Simulation summary

Q: What does r²SCAN + spin-orbit coupling give for p-type carriers in AlBaGeF in P4/nmm (remark: The undoped crystal's own electrons and holes change the coefficient by 10 μV/K or more up to 10²⁰ per cm³ at 300 K, up to 10²¹ at 600 K and up to 10²¹ at 900 K, and the second set's often at heavier doping and lower temperature too. Those values hang on the overlap, and on giving electrons and holes the same relaxation time. r2SCAN can close a real gap. HSE06 gives these bands no gap)?
A: The Seebeck coefficient α for a doping density of 1e+18/cm³ at 900 K is 34 μV/K, the Seebeck coefficient α for a doping density of 1e+19/cm³ at 900 K is 35 μV/K, the Seebeck coefficient α for a doping density of 1e+20/cm³ at 900 K is 41 μV/K and the Seebeck coefficient α for a doping density of 1e+21/cm³ at 900 K is 47 μV/K.

Task: estimate the HSE06 + spin-orbit coupling result for holes in C7H9N2NaO6 in P-1.
Answer: Seebeck coefficient α for a doping density of 1e+18/cm³ at 900 K 757 μV/K, Seebeck coefficient α for a doping density of 1e+19/cm³ at 900 K 559 μV/K, Seebeck coefficient α for a doping density of 1e+20/cm³ at 900 K 359 μV/K and Seebeck coefficient α for a doping density of 1e+21/cm³ at 900 K 152 μV/K